Computed values

Formula  Space group  System  Method  Remark  Result
the aqueous cleavage of the Si-Si bond of Si(OH)3-Si(SiH3)2GeH3 (a cluster model of SiGe) by HF2⁻  -  3 further explicit waters, etchant at 1 mol/L, associative path  LC-ωPBE-D3(BJ)/SMD//B3LYP-D4  this method missed its lab check  Gibbs energy of the product complex relative to the separated reactants (25 °C) -80.4 kJ/mol
elementary step MoBr₄* → MoBr₃* + Br* on tetragonal MoSi₂(112) (Si termination) with N(CH₃)₂ pre-adsorbed at 4.0 per nm²  -  surface cell area 1.24 nm²  rev-vdW-DF2  this method missed its lab check on clean surfaces' barriers; an adsorbed state may be short-lived; the surface itself rearranges; the layer rearranges into a higher form than its reference, and a lower one may exist; the path may rise further; only an estimate, as no saddle converged  activation barrier from the adsorbed reactant 0.85 eV
bulk diffusion of germanium in bcc molybdenum  -  -  PBEsol  the same calculation in r2SCAN missed its lab check  activation energy including any defect formation 4.04 eV
β-Si₃N₄(0001) passivated by 6.0 NH₂ and 6.0 NH per nm²  -  etch step (*N)SiF3 + HF(g) + HF(g) → *NH + HF(g) + SiF4(g) (HF breaking the last Si-N back bond, with a second HF as the proton's relay; once the site has reacted with 2 HF; the site also has a dative bond), 1.50 nm² surface cell  RPBE//r2SCAN+rVV10  r2SCAN+rVV10 missed its lab check on barriers; a higher saddle may lie on the way; a lower path may exist; other bonds change too; the reference surface relaxed to a lower form; the saddle covers only a later part of the step  activation barrier (from the adsorbed state) 2.12 eV
Ga₂O₃ in the amorphous phase  -  O atom (bonded to 3 Ga; 3.29 Å from the defect) at an O vacancy (charge 0; the missing O was bonded to 3 Ga; nearest metals Ga at 1.6 Å, Ga at 1.7 Å, Ga at 1.8 Å, Ga at 3.2 Å and Ga at 3.4 Å)  LAK on r2SCAN geometries  such values missed their lab check; a learned potential made the glass  quadrupole coupling C_Q of ¹⁷O 4.26 MHz
clean amorphous Al₂O₃ surface  -  one impact of a neutral 35 eV Ar atom, normal incidence, aimed 0.1 Å from the highest atom (O), path passing 0.10 Å from O at the top and 1.49 Å from Al 0.5 Å below the top, slab at 0 K, depth below the host's highest atom (negative above)  r2SCAN molecular dynamics  the total energy wasn't well conserved; one trajectory, not a mean; a learned potential made the glass  kinetic energy of the slab (at 363.8 fs) 8.88 eV
amorphous Ga-Zn oxide (Ga:Zn = 1:2)  -  Ga atom (bonded to 5 O; to 4 O without the defect; 2.68 Å from the defect) at interstitial H (charge -1; as a hydroxyl; nearest metals Zn at 2.5 Å, Zn at 2.6 Å, Ga at 2.7 Å, Zn at 2.7 Å and Ga at 2.7 Å)  r2SCAN  such values missed their lab check; a learned potential made the glass; metals trap two of the electrons, and in HSE06 such forms are almost never as stable as charge +1; includes a lasting rearrangement of the glass  quadrupole coupling C_Q of ⁷¹Ga 10.7 MHz; field-gradient asymmetry η 0.39
the reaction Ni(CH2CHCH2)* → Ni(CH2CHCH)* + H* on Al-terminated NiAl(100)  -  -  harmonic transition-state theory on RPBE//rev-vdW-DF2  -  log10 of the forward rate constant in s⁻¹ (200 °C) 4.8; log10 of the forward rate constant in s⁻¹ (300 °C) 6.2; log10 of the forward rate constant in s⁻¹ (400 °C) 7.3; log10 of the backward rate constant in s⁻¹ (300 °C, per site at unit coverages) 5.0
F-43m AlSb host with beryllium incorporated at 3.12% of the aluminum lattice positions (5.4×10²⁰ cm⁻³)  -  periodic doping, neutral charge state, lattice vectors held at pristine r2SCAN+rVV10 values, SOC off  TASK on r2SCAN geometries  not checked against measurements  shift of the valence band edge on doping (aligned at the host's cores) 0.083 eV; spectral weight kept by the valence band edge 99 %; share of the valence band edge on Be 0.6 %; shift of the conduction band edge on doping (aligned at the host's cores) 0.058 eV; spectral weight kept by the conduction band edge 100 %; share of the conduction band edge on Be 0.6 %
the aqueous cleavage of the Al-Sb bond of Al(OH)2(H2O)-SbH2 (a cluster model of AlSb) by acid hydrolysis with H3O⁺  -  3 further explicit waters, etchant at 1 mol/L, hydrolysis  r2SCAN-D4/SMD//B3LYP-D4  this method missed its lab check; includes the metal's uptake of water; the metal may hold too few waters  Gibbs energy of the first transition state relative to the separated reactants (Al-Sb breaks, 25 °C) 15.3 kJ/mol; Gibbs energy of the intermediate relative to the separated reactants (with the bond broken and no new group other than water on the metal, 25 °C) -26.1 kJ/mol; Gibbs energy of the second transition state relative to the separated reactants (H transfer, 25 °C) -28.1 kJ/mol; Gibbs energy of the product complex relative to the separated reactants (25 °C) -84.7 kJ/mol
clean AlN(11-20)  -  neutral Sc atom on Al's site, 1.07 nm² cell  rev-vdW-DF2//r2SCAN+rVV10  r2SCAN+rVV10 missed its lab check  segregation energy from the fifth atomic layer to the top atomic layer (negative if favourable) -1.21 eV; segregation energy from the fifth atomic layer to the second atomic layer (negative if favourable) -0.14 eV; segregation energy from the fifth atomic layer to the third atomic layer (negative if favourable) -0.08 eV; segregation energy from the fifth atomic layer to the fourth atomic layer (negative if favourable) 0.03 eV
wurtzite GaN  P63mc  Fe on Ga's site next to Sn on Ga's site, charge 0, spin 2, about Cs symmetry, nucleus: Fe with 4 N at 2.00 to 2.10 Å, part of the defect and with the most spin  HSE06  -  net spin on the atom (in its Voronoi cell) 3.639 electrons; net s spin on the atom (in its PAW sphere) 0.024 electrons; net p spin on the atom (in its PAW sphere) 0.063 electrons; net d spin on the atom (in its PAW sphere) 3.447 electrons
gas-phase addition WO2Cl2 + SiH3N(CH3)2 → WO(N(CH3)2)(SiH3O)Cl2  -  -  r2SCAN-D4//ωB97X-D3(BJ)  not checked against measurements  activation enthalpy at 298 K (from separated reactants, singlet path) -18.6 kJ/mol
elementary step H₂* → 2 H* on the Al/Ir-terminated (110) surface of IrAl bearing 4.9 preadsorbed I per nm²  -  surface cell area 1.02 nm²  harmonic transition-state theory on r2SCAN+rVV10//rev-vdW-DF2  the same calculation in rev-vdW-DF2 missed its lab check on clean surfaces' barriers  log10 of the backward rate constant in s⁻¹ (300 °C, per site at unit coverages) -1.6; log10 of the reaction probability per collision from the gas (300 °C, if the layer doesn't block it) -10.5
cleavage of one Br atom from adsorbed SiBrCl₂ to form SiCl₂* and Br* on the Sc/Si termination of ScSi(010) (axes chosen so that c < a < b)  -  -  r2SCAN+rVV10//rev-vdW-DF2  not checked against measurements  reaction energy (each species adsorbed separately) -1.29 eV
aqueous-phase reaction of OH⁻ and N(CH₃)₄⁺ with the silicon cluster model SiH₂(OH)-SiH₃ that breaks the Si–Si bond  -  explicit solvation by 3 extra waters, 1 molar etchant in preassociated form, associative channel  r2SCAN-D4/SMD//B3LYP-D4  this method missed its lab check; the change with temperature is unreliable  log10 of the Eyring rate per bond in s⁻¹ (80 °C, 1 mol/L of preassociated etchant) 4.3
wurtzite AlN  P63mc  B on Al's site next to C on N's site, charge +2, spin 1/2, about Cs symmetry, nucleus: B with 2 N at 1.50 to 1.51 Å and 1 C at 1.54 Å, part of the defect, 1.54 Å from the atom with the most spin  HSE06  in a test radical the isotropic part was over 25% off the all-electron value  principal ¹¹B hyperfine value (smallest in size) -18.7 MHz; principal ¹¹B hyperfine value (middle in size) -23.1 MHz; principal ¹¹B hyperfine value (largest in size) -25.6 MHz; core-polarization part of the isotropic ¹¹B hyperfine coupling 1.58 MHz
GeSe glass  -  one N2 molecule, lowest-energy interstitial site of one cell, centre 3.33 Å from the nearest pristine host atom, shortest contact with the host N···Ge 3.27 Å  r2SCAN on r2SCAN+rVV10 geometries  not checked against measurements; a learned potential made the glass  solution energy (from the free gas, negative if bound) -0.01 eV
amorphous In-Ga-Zn oxide (In:Ga:Zn = 2:1:3)  -  O atom (bonded to 2 In and 2 Zn at 1.97 to 2.19 Å), defect-free, quenched sample 7  LAK on r2SCAN geometries  such values missed their lab check; a learned potential made the glass  quadrupole coupling C_Q of ¹⁷O -2.49 MHz
the aqueous cleavage of the Ge-N bond of GeF3-NHGe(OH)3 (a cluster model of the oxidised surface of a nitride of Ge) by HCl  -  3 further explicit waters, etchant at 1 mol/L, its parts already together, associative path  LC-ωPBE-D3(BJ)/SMD//B3LYP-D4  this method missed its lab check  Gibbs energy of the reactant complex relative to the separated reactants (25 °C) 21.0 kJ/mol; Gibbs energy of the first intermediate relative to the separated reactants (adduct, 25 °C) -19.7 kJ/mol; Gibbs energy of the second transition state relative to the separated reactants (H transfer, 25 °C) -11.4 kJ/mol; Gibbs energy of the second intermediate relative to the separated reactants (adduct, 25 °C) -21.7 kJ/mol; Gibbs energy of the third transition state relative to the separated reactants (Ge-O forms, 25 °C) -13.5 kJ/mol; Gibbs energy of the third intermediate relative to the separated reactants (adduct, 25 °C) -65.7 kJ/mol
reaction Ti(CH3CH(CH3)O)4* → Ti(CH3CH(CH3)O)3* + CH3CH(CH3)O* on Si/Ti-terminated C54-TiSi2(131) (axes a < b < c)  -  -  rev-vdW-DF2  the barrier may be too low, as DFT didn't follow the whole path  Ti-O distance in the transition state (breaking bond) 2.78 Å; magnitude of the transition state's imaginary frequency (rigid slab) 24 cm-1; net Bader charge on the adsorbate in the transition state -0.39 e; zero-point correction to the forward barrier -0.01 eV
m-HfO₂  -  Lu(Hf)-Si(Hf) pair, charge 0, spin 1/2, about C1 symmetry, nucleus: Hf with 7 O at 2.05 to 2.23 Å, 2.16 Å from the atom with the most spin  DD-PBE0 on HSE06 geometries  a lower, rearranged state exists; the isotropic part lacks core polarization  isotropic ¹⁷⁷Hf hyperfine coupling a -9.05 MHz; axial ¹⁷⁷Hf hyperfine coupling b (A∥ = a + 2b) -0.45 MHz
organosilicate glass (SiCOH) with one methyl group to each Si (modelled as Si22C22O33H66)  -  one Kr atom  transition-state theory on PBE0-D3(BJ) on r2SCAN+rVV10 geometries  not checked against measurements; the glass is a bond-switching model; uncertain by an order of magnitude or more; a real film may be far more permeable; in some cells the gas only turns or shifts at the saddle, or the top is approximate, as no saddle converged, or what the saddle joins is unconfirmed, or the barrier is only a lower bound for its path, or one of the path's saddles is unconfirmed, so the barrier may be too low  log10 of the permeability in mol/(m s Pa) (dilute gas, 25 °C, median over 5 cells) -20.2; log10 of the permeability in mol/(m s Pa) (dilute gas, 200 °C, median over 5 cells) -17.9; log10 of the permeability in mol/(m s Pa) (dilute gas, 400 °C, median over 5 cells) -16.7
amorphous SiO2 on monolayer MoS2  -  S atom (bonded to 3 Mo at 2.37 to 2.38 Å; 2.8 Å from the defect's centre; 1.5 Å into the monolayer MoS2 from the interface) at an S vacancy with added 2 F (charge -1; spin moment 1 μB; 0.7 Å into the monolayer MoS2 from the interface) in a stack  HSE06 ΔSCF on HSE06+D3(BJ) geometries  atoms' shifts narrowly missed their lab check; one small model of the interface; the mean of any spin-split line; includes a wider rearrangement of the stack; atoms move off their sites  core-level S 2p binding-energy shift (relative to the mean line inside the monolayer MoS2 without the defect) -0.35 eV